{"compound": "RhPdAs", "space_group": "P-62m", "system": "(10-10) surface, 11.1 Å film", "method": "mBEEF", "remark": "doubtful: it includes the strain energy of another functional's geometry", "surface energy [J/m2]": 1.33}
{"compound": "Co3Ag2Cu2 (100) surface", "space_group": "I4mm, #107", "system": "d_slab = 5.3 Å", "method": "HSE06 hybrid DFT", "remark": "doubtful: it includes the strain energy of another functional's geometry", "surface energy [J/m2]": 1.18}